First-principles data

Compound, Space group, System, Functional, Result
SnSe2, I-42d, "(110) surface, 8.2 Å film", PET-OMat-S (machine-learned potential), surface energy σ 0.41 J/m^2
ordered CdI₁.₅Cl₀.₅, R3̄m, "nanosheet, layer count 3", PBE+D3(BJ), cleaving energy 0.20 J/m^2